Calculated properties

[RPBE//rev-vdW-DF2] the reaction SiH2Cl2* → SiH2Cl* + Cl* on Mo(110) (remark: it probably has a faster way to split): activation barrier from the adsorbed reactant = 0.02 eV, energy of the transition state relative to the gas-phase reactant = -1.64 eV
[RPBE//rev-vdW-DF2] H2(ads) → 2 H(ads) on Ru(0001) with 13.8 preadsorbed H atoms per nm², surface cell area 1.02 nm²: activation barrier from the adsorbed reactant = 0.01 eV, reverse activation barrier from the separately adsorbed products = 0.74 eV, energy of the transition state relative to the gas-phase reactant = 0.04 eV, energy of the transition state less that on the clean surface, both relative to the gas = 0.29 eV
[optB88-vdW//rev-vdW-DF2] CHCH2CH2C(ads) → CCH2CH2C(ads) + H(ads) on the Ir(111) surface (remark: the same calculation in rev-vdW-DF2 missed its lab check; the saddle has no imaginary mode on a rigid slab): activation barrier from the adsorbed reactant = 0.09 eV
[r2SCAN+rVV10//rev-vdW-DF2] SiH2F(ads) → SiHF(ads) + H(ads) on the Rh(211) surface (remark: the same calculation in rev-vdW-DF2 missed its lab check; a bond is so stretched that an adsorbate may be little more than its pieces; the slab's lower magnetic state isn't used): activation barrier from the adsorbed reactant = 0.01 eV